Task: estimate the r2SCAN+rVV10 result for Li16Zn8Al16Se37S2 (space group P1).
Answer: volume 22.7 Å³ per atom

Task: estimate the DFT (r2SCAN) result for CaRh3Ga2 (space group P6/mmm).
Answer: formation energy -0.70 eV per atom

Task: estimate the DFT (r2SCAN) result for Mn2TiTe4 (space group Pnma).
Answer: density 6.04 g/cm³, energy above competing phases 78 meV/atom, cohesive energy 3.51 eV/atom and states at Fermi level 0.31 per eV per atom

Q: What does DFT (r2SCAN) give for a (110) slab of Sc4Zr2Cu8Be12Zn3 (space group C2/m)?
A: The surface energy is 1.96 J/m².

Task: estimate the DFT (r2SCAN) result for a (001) slab of TaSi4 (space group C222).
Answer: work function 4.47 eV

Task: estimate the r2SCAN+U result for Ni7MnO8 (space group Fm-3m).
Answer: bulk modulus 205 GPa

Task: estimate the DFT (r2SCAN) result for SrPdO3 (space group C2/c).
Answer: density 6.35 g/cm³, energy above competing phases 9 meV/atom and cohesive energy 4.49 eV/atom

Q: What does DFT (r2SCAN) give for MnAl2As3 (space group R3m)?
A: The largest atomic moment is 4.03 μB, the magnetisation is 0.36 T, the size of the spin polarisation at Fermi level is 100 % and the lead of parallel spins over the best other order is 10 meV per magnetic atom.

Q: What does r2SCAN+rVV10 give for RbV3O8 (space group P21/m)?
A: The shear modulus is 23 GPa and the Young's modulus is 57 GPa.

Q: What does r2SCANh give for Zn10Ti19O48 (space group P1)?
A: The formation energy is -2.91 eV per atom.

Task: estimate the r2SCAN+rVV10 result for ordered In0.25Ga0.75Sb (space group Pmn21).
Answer: shear modulus 31 GPa and Young's modulus 78 GPa

Task: estimate the DFT (r2SCAN) result for CuNi4Co4Ga3O16 (space group P-4m2).
Answer: bulk modulus 221 GPa

Q: What does hybrid DFT (HSE06) give for Cs3TlPb4O6 (space group P21/m)?
A: The formation energy is -1.10 eV per atom.

Q: What does DFT (r2SCAN) give for TaGe (space group P213)?
A: The magnetic moment is 0.00 μB per atom.

Task: estimate the DFT (r2SCAN) result for a (10-1) slab of TiSi8N12 (space group Pm) (remark: may be polar).
Answer: surface energy 2.17 J/m²

Task: estimate the r2SCAN+rVV10 result for Rb2Ni9In2Sn5 (space group P-3m1) (remark: the magnetic order is undecided).
Answer: largest atomic moment 0.15 μB, magnetisation 0.02 T, size of the spin polarisation at Fermi level 36 % and lead of parallel spins over the best other order 1 meV per magnetic atom

Q: What does hybrid DFT (HSE06) give for Rb17Na6InAl8F48 (space group Fm-3m)?
A: The calculated band gap with spin-orbit coupling is 4.92 eV.

Task: estimate the r2SCAN+U result for LuV2O6 (space group P-1).
Answer: density 5.89 g/cm³ and energy above competing phases 65 meV/atom

Q: What does hybrid DFT (HSE06) give for Ge12Si5 (space group Fd-3m)?
A: The magnetic moment is 0.00 μB per atom.

Q: What does r2SCAN+rVV10 give for Rb5YBi4Te2Se8 (space group R-3m)?
A: The density is 5.68 g/cm³, the energy above competing phases is 44 meV/atom and the cohesive energy is 3.31 eV/atom.

Q: What does r2SCAN+rVV10 give for EuSc22HfTe12S24 (space group Pmm2) (remark: the magnetic order is undecided)?
A: The largest atomic moment is 6.62 μB, the magnetisation is 0.05 T and the lead of parallel spins over the best other order is 0.0 meV per magnetic atom.

Q: What does r2SCAN+rVV10 give for a (01-11) slab of LiMg4SbTe3 (space group R3m)?
A: The surface energy is 0.56 J/m².

Task: estimate the hybrid DFT (HSE06) result for LiGaAl2O2N2 (space group P21).
Answer: calculated band gap 4.80 eV

Q: What does r2SCAN+rVV10 give for LaSe2 (space group P21/c)?
A: The magnetic moment is 0.00 μB per atom.